Computed values

## cesium holmium selenide CsHoSe$_2$ (space group P6$_3$/mmc)
PBE results
mean atomic volume: 33 Å3/atom